{"formula": "alpha-quartz silicon dioxide", "sg": "P3₂21", "case": "As(O) center, charge -1, atom: O with 2 Si at 1.59 to 1.64 Å, 3.0 Å from the defect", "xc": "r2SCAN ΔSCF", "remark": "such values missed their lab check", "O 1s XPS chemical shift relative to the defect-free host [eV]": -1.47, "O 1s BE shift due to initial-state effects, relative to the perfect lattice [eV]": -1.25, "final-state term of the O 1s CLS (referenced to the defect-free bulk) [eV]": -0.22}
{"formula": "gas-phase electron–XeF₄ collision process yielding the XeF₃⁺ fragment ion, a neutral F atom and 2 free electrons", "xc": "PBE0-D3(BJ)//ωB97X-D3(BJ)", "remark": "not checked against measurements", "thermochemical onset at 0 K [eV]": 13.06}
{"formula": "MgCd", "sg": "Pmma", "case": "axes b < a < c", "xc": "RPBE + Boltzmann transport with electron-phonon scattering", "remark": "the same calculation in r2SCAN missed its lab check; may not be converged", "ρa(295 K), phonon-limited [uOhm cm]": 6.61, "ρb(295 K), phonon-limited [uOhm cm]": 6.06, "electron-phonon resistivity at 295 K along [001] [uOhm cm]": 8.42, "phonon-limited resistivity 3/Tr(σ) at 295 K [uOhm cm]": 6.90, "electron mean free path λ at 295 K, from the ρλ product and the phonon-limited resistivity [nm]": 16.3}
{"formula": "bare Mo(110) surface", "case": "C atom (bonded to H, N and C, and to Mo of the surface; one of 2 alike) of intact adsorbed imidazole, surface coverage 0.89 nm⁻²", "xc": "RPBE ΔSCF on r2SCAN+rVV10 geometries", "remark": "its lab check passed, but had no case like this", "binding energy of the C 1s photoemission line (zero at the Fermi level, calibrated using one measured line) [eV]": 284.69}
{"formula": "monoclinic hafnium dioxide", "case": "N(O) center, at the O site with 3 Hf neighbors (average distance 2.08 Å), spin moment 1 μB in the +4 charge state and 0 μB in the +3 charge state, with the +3 charge state in a metastable structure", "xc": "DD-r2SCAN", "remark": "it has rearranged away from the named sites; one charge is never the lowest (negative U); the host also self-traps holes; such values missed their lab check", "vertical luminescence energy for valence-band hole capture, initial defect charge +3 [eV]": 0.26, "vertical absorption energy for exciting a valence band electron to the defect at charge +4 [eV]": 3.96}
{"formula": "one Cs atom on free-standing graphene with a divacancy whose 4 rim atoms each carry one H", "case": "where it lands", "xc": "r2SCAN+rVV10", "remark": "this method missed its lab check", "atom–sheet distance, measured from the sheet's mid-plane [Å]": 2.86}
{"formula": "neutral Be atom interacting with a neutral V atom in vacuum", "case": "lowest state found, classical two-body scattering using the repulsive portion of V(R), COM collision energy", "xc": "scalar-relativistic r2SCAN", "remark": "not checked against measurements", "momentum-transfer cross section at 100 eV [Å²]": 1.72, "momentum-transfer cross section at 300 eV [Å²]": 0.897, "momentum-transfer cross section at 1000 eV [Å²]": 0.362, "momentum-transfer cross section at 3000 eV [Å²]": 0.138}
{"formula": "Nb₂O₅ (amorphous)", "case": "reaction Nb-O + H2O → Nb-OH + H-O of one molecule with one Nb-O bond, breaking one 1.86 Å bond picked so that both TS and product lie low in energy, where the target Nb has 5 bonds to O and the outgoing O has 2 to Nb meeting at 110°", "xc": "PBE0-D3(BJ) on r2SCAN+rVV10 geometries", "remark": "a learned potential made the glass", "calculated band gap at Γ of the host cell before the molecule is added [eV]": 4.89, "calculated Eg(Γ) of the cell in the reactant complex [eV]": 4.86}